We ran SevenNet-0 (machine-learned potential) on BaGd (#221) (+2% biaxial strain in the (001) plane) and found that its total energy per atom referenced to zero strain is -3.519 meV/atom and its half-trace of the in-plane stress tensor (compression negative) is -0.460 GPa.

We ran PET-OMat-S (machine-learned potential) on CuPt-ordered AlGaAs2 (R3m) and found that its G_VRH is 39.63 GPa, its modulus of elasticity (Hill average) is 98.29 GPa and its structural energy difference relative to the Pmn21 form is -4.25 meV/atom.

We ran rev-vdW-DF2 on TiSiC₂ (#25) (on the lattice of PbSiC2) and found that its density of states N(E) averaged over approximately E_F ± 0.2 eV is 0.664 states/eV per atom and its Fermi-surface average of v_F is 2.849 10⁵ m/s.

When Ti₄CN₃ (#47) (at 3 GPa) is calculated with PET-OMat-S (machine-learned potential), the atomic volume is 9.6 Å3/atom.

When Co₃PtSi₄ (#146) (+1.2% shear strain between [0001] and [1-100]) is calculated with GGA-PBEsol, the density of states N(E) averaged over approximately E_F ± 0.2 eV is 0.432 states/eV per atom, the total energy per atom referenced to zero strain is 0.432 meV/atom and the σ_shear is 0.990 GPa.

When TaNbMo3 (R3m) (+1.2% uniaxial strain along [1-100]) is calculated with r²SCAN, the atomic volume is 16.6 Å3/atom.

When Pt6PbSi2 (P-6) is calculated with SCAN, the density of states N(E) averaged over approximately E_F ± 0.2 eV is 0.185 states/eV per atom.

When ordered Ge₁.₅Sn₁.₅N₄ (#146) is calculated with GGA-PBE, the density ρ is 6.028 g/cc, the average nearest-neighbor distance is 1.910 Å, the a is 10.19 Å, the c-axis length is 6.312 Å and the Sn-site bond length averaged over the 4 nearest neighbours is 2.038 Å.

When austenitic Ni₂MnGa (+1.5% uniaxial strain along [111], other dimensions held) is calculated with GGA-PBEsol, the net magnetization is 1.02 μB/atom. Measurements on unstrained Ni2MnGa (Fm-3m) find a saturation moment per atom of 1.05 μB.

We ran HSEsol on a sheet of In2S3 and found that its ionization energy is 6.51 eV.

We ran HSE on HfSSe (#11) (+1.6% uniaxial strain along [001], other dimensions held) and found that its calculated VBM–CBM gap is 1.33 eV.

When cubic perovskite KTaO₃ (-3.6% biaxial strain in the (001) plane) is calculated with GGA-PBEsol, the total energy per atom referenced to zero strain is 60.24 meV/atom and the half-trace of the in-plane stress tensor (compression negative) is -22.64 GPa.

When Ca4BiAs (I4mm) is calculated with r²SCAN+rVV10 (remark: doubtful: the gap is so narrow that the bands may be crossed or inverted), the calculated lowest direct bandgap is 0.177 eV.

When Al2PSb (P-4m2) (+1.2% uniaxial strain along [100]) is calculated with PET-OMat-S (machine-learned potential) (remark: without LO-TO splitting), the highest-frequency Γ mode without LO–TO splitting is 370 1/cm.

We ran r²SCAN+D3(BJ)-ATM on niningerite (MgS) and found that its ⟨ε_∞⟩ is 4.904, its polarization-averaged long-wavelength refractive index is 2.215 and its signed birefringence (n_ε − n_ω) is 0.000. Experimentally, it has an electronic permittivity of 5.11 (rock-salt) and a refractive index of 2.271 (B1, at 589 nm).

When monoclinic BaBiO3 (C2/m) is calculated with r²SCAN, the calculated VBM–CBM gap is 0.29 eV.